formula & system & theory & remark & ΔBE(Al 2p) vs. the amorphous Al$_{2}$O$_{3}$ interior mean [eV] \\
\hline
Al$_{2}$O$_{3}$ on arsenic-terminated (001) In$_{0.5}$Ga$_{0.5}$As & Al atom (bonded to 4 O at 1.82 to 2.01 Å and 1 As at 2.50 Å; 1.3 Å into the amorphous Al2O3 from the interface) in a stack & r2SCAN ΔSCF on HSE06 geometries & atoms' shifts narrowly missed their lab check; one small model of the interface; the alloy is an ordered stand-in; the frozen core made Al's shifts 12% off in test molecules & -0.68 \\